- 4H-silicon carbide, Sn_Si defect, 4H, Si(h) site, neutral defect, directionally averaged: r2SCAN + T-matrix and Boltzmann transport (remark: this method missed its lab check; rough, as it's largely extrapolated to long waves) lattice thermal conductivity at 300 K (1e21 defects/cm³) 59.8 W/(m K)
- alpha-Al2O3 in R-3c, Sn on Al's site, charge +1, no free-carrier scattering, averaged over directions: r2SCAN + T-matrix and Boltzmann transport (remark: this method missed its lab check on dopants that give free carriers; the defect's scattering is probably a little low) lattice thermal conductivity at 300 K (1e17 defects/cm³) 39.5 W/(m K), lattice thermal conductivity at 300 K (1e18 defects/cm³) 39.3 W/(m K), lattice thermal conductivity at 300 K (1e19 defects/cm³) 37.6 W/(m K), lattice thermal conductivity at 300 K (1e20 defects/cm³) 29.3 W/(m K), lattice thermal conductivity at 300 K (1e21 defects/cm³) 14.7 W/(m K)
- indium gallium zinc oxide in No. 160, Li_Zn defect, modeled as ordered, 1 x 10^20 defects per cm^3 of charge -1, ignoring phonon scattering by free carriers, mean over all directions: HSE06 (partly with r2SCAN force constants) + T-matrix and Boltzmann transport (remark: the same calculation in r2SCAN missed its lab check on dopants that give free carriers; the defect's scattering is probably a little low; the real, disordered material conducts heat much less well) lattice thermal conductivity at 300 K (free paths limited by boundaries to 20 nm) 5.32 W/(m K), lattice thermal conductivity at 300 K (free paths limited by boundaries to 100 nm) 9.35 W/(m K), lattice thermal conductivity at 300 K (free paths limited by boundaries to 1000 nm) 16.0 W/(m K)